Calculated properties

pyrochlore lanthanum cerate / r2SCAN+rVV10 / mean atomic volume: 15.8 Å^3/atom